DFT results

| compound | symmetry | case | theory | remark | result | experimental value |
|---|---|---|---|---|---|---|
| Ta5MoC3N3 | Imm2 | - | DFT-PBEsol | - | near-Fermi-level density of states (DOS, window half-width ≈ 0.4 eV) 0.262 states/eV per atom | - |
| ScMnCo | Amm2 | -1% isotropic strain within the (100) plane | r2SCAN+rVV10 | - | near-Fermi-level density of states (DOS, window half-width ≈ 0.4 eV) 0.834 states/eV per atom; spin polarization around the Fermi energy -4.71 %; largest on-site spin moment 2.873 μB | - |
| NbTiAl10 | P312 | - | DFT-PBEsol | - | near-Fermi-level density of states (DOS, window half-width ≈ 0.4 eV) 0.613 states/eV per atom | - |
| B2 MnAu | Pm-3m | - | DFT-PBE | - | near-Fermi-level density of states (DOS, window half-width ≈ 0.4 eV) 0.595 states/eV per atom; largest on-site spin moment 3.881 μB | MnAu (phase not stated): ordered moment 4.6 μB (for Mn, neutron diffraction) |
| WMo3N4 | P63mc | +2% isotropic strain within the (0001) plane | WC | - | near-Fermi-level density of states (DOS, window half-width ≈ 0.4 eV) 0.385 states/eV per atom | - |
| ScBN2 | Cm | - | DFT (LDA) | - | near-Fermi-level density of states (DOS, window half-width ≈ 0.4 eV) 0.109 states/eV per atom | - |
| Sr3Co2S5Cl2 | I4/mmm | - | DFT-PBE | doubtful | near-Fermi-level density of states (DOS, window half-width ≈ 0.4 eV) 0.567 states/eV per atom | - |
| Ti8C5 | R-3m | - | DFT-r2SCAN | - | near-Fermi-level density of states (DOS, window half-width ≈ 0.4 eV) 0.466 states/eV per atom | - |
| In3Al3N4P2 | P3m1 | - | MS2 | - | near-Fermi-level density of states (DOS, window half-width ≈ 0.4 eV) 0.070 states/eV per atom | - |
| Pb3Hg3S2Se4 | P4mm | - | DFT-r2SCAN | doubtful | near-Fermi-level density of states (DOS, window half-width ≈ 0.4 eV) 0.188 states/eV per atom | - |
| W5Mo2N7 | P-6m2 | +2% uniaxial strain along [0001], other dimensions held | MS2 | - | near-Fermi-level density of states (DOS, window half-width ≈ 0.4 eV) 0.537 states/eV per atom | - |
| HfSTe | P3m1 | - | r2SCAN+rVV10 | - | near-Fermi-level density of states (DOS, window half-width ≈ 0.4 eV) 0.169 states/eV per atom | - |
| ZrNbCN | P4mm | - | DFT (LDA) | - | near-Fermi-level density of states (DOS, window half-width ≈ 0.4 eV) 0.382 states/eV per atom | - |
| trititanium pentoxide (Ti3O5) | C2/m | -0.5% isotropic strain within the (100) plane | DFT-PBEsol | doubtful | near-Fermi-level density of states (DOS, window half-width ≈ 0.4 eV) 0.370 states/eV per atom | - |
| SnGe5Si2 | P3m1 | ordered P3m1 structure with 40% unlike-atom pairs | DFT-PBEsol | - | near-Fermi-level density of states (DOS, window half-width ≈ 0.4 eV) 0.110 states/eV per atom; energy measured from that of the P3m1 ordering with an unlike-pair fraction of 20% 1.818 meV per atom | - |
| Zr2CN | Fmmm | - | DFT-PBEsol | - | near-Fermi-level density of states (DOS, window half-width ≈ 0.4 eV) 0.235 states/eV per atom; energy relative to the Pmmn ordering -0.648 meV per atom | - |
| Ti2Sn2S5Te3 | Pm | +1.2% isotropic strain within the (001) plane | DFT (LDA) | - | near-Fermi-level density of states (DOS, window half-width ≈ 0.4 eV) 0.388 states/eV per atom | - |
| RhIr5Al6 | P4/mmm | - | DFT-r2SCAN | doubtful | near-Fermi-level density of states (DOS, window half-width ≈ 0.4 eV) 0.231 states/eV per atom | - |
| TiTaAlC | P-3m1 | ordered P-3m1 structure with 17% unlike-atom pairs | DFT-PBEsol | - | near-Fermi-level density of states (DOS, window half-width ≈ 0.4 eV) 0.342 states/eV per atom; energy measured from that of the P-3m1 ordering with an unlike-pair fraction of 0% -13.82 meV per atom | - |
| InGaNAs | Pm | +0.5% isotropic strain within the (001) plane | DFT-PBE | - | near-Fermi-level density of states (DOS, window half-width ≈ 0.4 eV) 0.113 states/eV per atom; strain energy per atom 0.410 meV per atom; mean biaxial stress (tension positive) 0.742 GPa | - |
| Ti2NbCo8Cu | Pmm2 | - | DFT-r2SCAN | - | near-Fermi-level density of states (DOS, window half-width ≈ 0.4 eV) 1.279 states/eV per atom | - |
| Ti3TaNi2Al6 | P2/m | - | SCAN | - | near-Fermi-level density of states (DOS, window half-width ≈ 0.4 eV) 0.538 states/eV per atom | - |
| W2GeSi3 | Pm | [001] axis strained uniaxially by -1.5% | DFT (LDA) | - | near-Fermi-level density of states (DOS, window half-width ≈ 0.4 eV) 0.159 states/eV per atom | - |
| PdSe2 | Pa-3 | - | rVV10 | - | near-Fermi-level density of states (DOS, window half-width ≈ 0.4 eV) 0.580 states/eV per atom | - |